Computed values

Calculations on a (100)-oriented tetragonal Rb2NiH4 surface in I4/mmm, #139 (8.8 Å thick film) with GAM yield an ionization potential (IP) of 3.25 eV. With HISS, we obtain for a Bi-for-Se substitution (site 2 of 4) in monoclinic TaMo4S6Se4 in Cm, #8 (1 in every 8 substituted) a DOS within ~0.4 eV of EF of 0.183 states/eV per atom. With SG4, we obtain for Ba3SiO in I4/mcm an average volume per atom of 29.4 Å³/atom. With BLYP, we obtain for a (10-10)-oriented hexagonal La3Pd2CuAl3 surface in P-62m, #189 (12.5 Å thick film) a DOS within ~0.2 eV of EF of 0.710 states/eV per atom. With PBEsol, we obtain for a film, in (100) orientation, of ordered In0.5Ga0.5N (approximately 8 Å in thickness, {11-20}-oriented in the parent hexagonal frame, yttrium in place of the outermost indium) an ionization potential (IP) of 3.96 eV. With WC, we obtain for the (110) surface of AgCu9 in Pmmm (6.3 Å film) (remark: doubtful) a DOS within ~0.2 eV of EF of 0.299 states/eV per atom. With PBEsol, we obtain for neutral Cu in an interstitial position in monoclinic lanthanum niobate in P2/c, #13 (24-atom supercell) (remark: doubtful: the run may have ended in a false, metastable or unconverged electronic or spin state) a total spin moment per cell of 0.000 μB and a highest spin moment of any atom of 0.000 μB. Calculations on a (110)-oriented tetragonal V3W3N4 surface in P4mm, #99 (6.1 Å thick film) with MS-B86bl yield a vacuum work function of 3.66 eV. With r2SCAN, we obtain for a Sb-for-Ge substitution in hexagonal ordered Mg2IrGe0.5Si0.5 in P-6m2, #187 (1 in every 4 substituted) a DOS within ~0.4 eV of EF of 0.212 states/eV per atom. Calculations on a (100)-oriented tetragonal CaScSe2 surface in P4/nmm, #129 (6.0 Å thick film) with HSE06 yield a calculated band gap Eg of 0.00 eV. With PET-OMat-S (machine-learned potential), we obtain for triclinic ordered KSbS0.5Te0.5Se in P1, #1 an aggregate shear-wave velocity VS of 1.369 km s⁻¹ and a Debye temperature ΘD from the average sound velocity of 137.4 K. Calculations on a Ni-for-Fe substitution in tetragonal MnFe2Al in I4/mmm, #139 (1 in every 16 substituted) with PBEsol (remark: doubtful: the moment doesn't fit the electron count, so bands are partly filled on this k-mesh) yield a total spin moment per cell of 0.950 μB and a highest spin moment of any atom of 2.312 μB. With PBEsol, we obtain for tetragonal CaFeSn3 in I4mm, #107 a calculated band gap Eg of 0.00 eV. Calculations on a Cu-for-Zn substitution (site 5 of 5) in monoclinic ordered Mg0.125Zn0.875S0.125Se0.875 in Cm, #8 (14.3% Cu substitution) with HSE06 yield a calculated largest gap near EF of 2.321 eV and a calculated occupied-unoccupied gap of 0.000 eV. Calculations on a vanadium-for-Nb substitution in cubic Rb2NbCl6 in Fm-3m, #225 (1 in every 4 substituted) with OFR2 yield a highest spin moment of any atom of 1.881 μB. Calculations on a (100)-oriented monoclinic ScZr2Au6 surface in C2/m, #12 (4.3 Å thick film) with r2SCAN+SOC yield a DOS within ~0.2 eV of EF of 0.713 states/eV per atom. With LDA, we obtain for a (101)-oriented tetragonal La3Ti2N6 surface in I4/mmm, #139 (3.9 Å thick film) a vacuum work function of 4.40 eV. With MVS, we obtain for triclinic AuCuSn3 in P-1, #2 a calculated band gap Eg of 0.00 eV. With r2SCAN, we obtain for a Cd-for-Cu substitution in hexagonal Mg3Y3PdCuGa in P-6, #174 (25% Cd substitution) an a-axis length of 7.506 angstrom, a c-axis lattice parameter of 4.090 angstrom, an average nearest-neighbor distance at the 6-coordinate dopant site of 2.852 angstrom and a change in average atomic volume of 1.428 %. Calculations on a film, in (11-20) orientation, of YCuP (about 8 Å thick, orientation given in the ordered crystal's axes, with gold in place of the outermost copper) with PBEsol yield a DOS within ~0.2 eV of EF of 0.549 states/eV per atom. Calculations on cubic Ca6AlFeO2 in Fm-3m, #225 with LDA (VWN) yield a calculated band gap Eg of 0.00 eV. Calculations on L21 ScNi2Al with MS0 yield a DOS within ~0.4 eV of EF of 0.619 states/eV per atom. Calculations on neutral In on the Al site in rhombohedral ordered Ag3In0.5Al0.5 in R-3, #148 (32-atom supercell) with TM yield a DOS within ~0.4 eV of EF of 0.277 states/eV per atom. Calculations on tetragonal ordered Zr0.75Ti0.25PtPd2 in I4/mmm, #139 with EAM (force field) yield a polycrystalline shear modulus in the Voigt-Reuss-Hill approximation of 25.61 GPa, an E_Hill of 73.07 GPa, a Γ-point frequency of the computational cell's topmost phonon branch of 220.2 cm^-1, a mixing enthalpy with respect to P4/mmm ZrPtPd2 and P4/mmm TiPtPd2 of -7.447 meV/atom, a Poisson's ratio from the Hill-averaged bulk and shear moduli of 0.427 and a speed of sound (longitudinal, polycrystalline) of 4.075 km s⁻¹.